{"compound": "LiCaN", "space_group": "Pnma", "method": "HSE06", "calculated minimum direct band gap [eV]": 2.43}
{"compound": "Cd₃ZnTe₄", "space_group": "P-43m", "method": "HSE06", "calculated minimum direct band gap [eV]": 1.70}
{"compound": "Hg3(AsO4)2", "space_group": "R-3m", "method": "HSE06", "calculated minimum direct band gap [eV]": 1.42}
{"compound": "BaGe4O9", "space_group": "P321", "method": "r2SCAN", "calculated minimum direct band gap [eV]": 4.04}
{"compound": "BaCaTi2O6", "space_group": "P4/mmm", "method": "HSE06", "calculated minimum direct band gap [eV]": 3.40, "bandgap calculated with spin–orbit coupling (SOC) [eV]": 3.30, "mass per unit volume [g/cc]": 5.12, "energy relative to the most stable decomposition products [meV/atom]": 45}
{"compound": "ScGaO₃", "space_group": "C2/m", "method": "HSEsol", "calculated minimum direct band gap [eV]": 5.37, "mass per unit volume [g/cc]": 4.69, "energy relative to the most stable decomposition products [meV/atom]": 2}
{"compound": "HgGa4As4Se", "space_group": "Imm2", "method": "HSE06", "calculated minimum direct band gap [eV]": 1.04}
{"compound": "ZnSiAsP", "space_group": "Cc", "method": "HSE06", "calculated minimum direct band gap [eV]": 1.81}
{"compound": "LuMgCrS₄", "space_group": "Imma", "method": "HSE06", "calculated minimum direct band gap [eV]": 2.59, "bandgap calculated with spin–orbit coupling (SOC) [eV]": 2.40}
{"compound": "MgSn₂O₅", "space_group": "Cmcm", "method": "r2SCANh", "calculated minimum direct band gap [eV]": 3.70, "bandgap calculated with spin–orbit coupling (SOC) [eV]": 3.54, "mass per unit volume [g/cc]": 5.52, "energy relative to the most stable decomposition products [meV/atom]": 59}
{"compound": "CaSn₄Te₅", "space_group": "I4/mmm", "method": "HSE06", "calculated minimum direct band gap [eV]": 0.53}
{"compound": "Mg₆TiO₈", "space_group": "Fm-3m", "method": "HSE06", "calculated minimum direct band gap [eV]": 5.59, "mass per unit volume [g/cc]": 3.57, "energy relative to the most stable decomposition products [meV/atom]": 29}
{"compound": "Al₂Si₄O₁₀(O₂)", "space_group": "P-1", "method": "HSE06", "calculated minimum direct band gap [eV]": 5.73}
{"compound": "barium zirconium borate", "space_group": "R-3c", "method": "HSE06", "calculated minimum direct band gap [eV]": 6.15, "mass per unit volume [g/cc]": 4.36, "energy relative to the most stable decomposition products [meV/atom]": -26}
{"compound": "Mg₂HgTe₃", "space_group": "Cc", "method": "HSEsol", "calculated minimum direct band gap [eV]": 2.04, "bandgap calculated with spin–orbit coupling (SOC) [eV]": 1.76, "mass per unit volume [g/cc]": 5.25, "energy relative to the most stable decomposition products [meV/atom]": 10}
{"compound": "olivine-type calcium orthogermanate", "method": "r2SCANh", "calculated minimum direct band gap [eV]": 5.35, "mass per unit volume [g/cc]": 3.58, "energy relative to the most stable decomposition products [meV/atom]": -35, "observed": "density = 3.53 g/cm³ (γ, olivine type)"}
{"compound": "Cs₂Bi₂ZnS₅", "space_group": "Pnma", "method": "r2SCAN+rVV10", "calculated minimum direct band gap [eV]": 2.07}
{"compound": "Ag2HgGeS4", "space_group": "Pc", "method": "HSE06", "calculated minimum direct band gap [eV]": 1.54}
{"compound": "kyawthuite (bismuth antimonate)", "space_group": "C2/c", "method": "HSE06", "calculated minimum direct band gap [eV]": 4.57}
{"compound": "Sr₂La₂O₅", "space_group": "C2/c", "method": "r2SCAN", "calculated minimum direct band gap [eV]": 3.65}
{"compound": "Cu₂AlBSe₄", "space_group": "I-4", "method": "HSE06", "calculated minimum direct band gap [eV]": 2.64}
{"compound": "Ra2ZrS4", "space_group": "I4/mmm", "method": "HSE06", "calculated minimum direct band gap [eV]": 1.56}
{"compound": "CdAl4O7", "space_group": "C2/c", "method": "HSE06", "calculated minimum direct band gap [eV]": 4.92, "mass per unit volume [g/cc]": 3.78, "energy relative to the most stable decomposition products [meV/atom]": -3}
{"compound": "MgV2O6", "space_group": "P-1", "method": "HSE06", "calculated minimum direct band gap [eV]": 4.03}
{"compound": "orthorhombic ZnSnN2", "space_group": "Pna21", "method": "HSE06", "calculated minimum direct band gap [eV]": 1.33}
{"compound": "Ag3VO4", "space_group": "C2/c", "method": "HSE06", "calculated minimum direct band gap [eV]": 2.64, "mass per unit volume [g/cc]": 5.91, "energy relative to the most stable decomposition products [meV/atom]": -37}
{"compound": "ZnGaAlO4", "space_group": "Imma", "method": "HSE06", "calculated minimum direct band gap [eV]": 5.16}
{"compound": "In₂GeTe", "space_group": "I-42d", "method": "HSE06+D3", "calculated minimum direct band gap [eV]": 0.65, "bandgap calculated with spin–orbit coupling (SOC) [eV]": 0.47, "mass per unit volume [g/cc]": 5.71, "energy relative to the most stable decomposition products [meV/atom]": 47}
{"compound": "MgMn₂(PO₄)₂", "space_group": "P2₁/c", "method": "r2SCAN+U", "calculated minimum direct band gap [eV]": 4.35}
{"compound": "ZnInAsSe", "space_group": "R3m", "method": "HSE06", "calculated minimum direct band gap [eV]": 0.98}
{"compound": "Bi₂GeO₅", "space_group": "Cmc2₁", "method": "HSE06", "calculated minimum direct band gap [eV]": 3.91, "observed": "Bi2GeO5 (orthorhombic, Cmc21): optical gap = 3.35 eV (powder, nanostructure, from absorption edge near 370 nm, nanosheet microflowers, UV-vis diffuse reflectance)"}
{"compound": "In2Ge2O7", "space_group": "C2/m", "method": "HSE06", "calculated minimum direct band gap [eV]": 3.89, "bandgap calculated with spin–orbit coupling (SOC) [eV]": 3.89, "mass per unit volume [g/cc]": 5.67, "energy relative to the most stable decomposition products [meV/atom]": -27}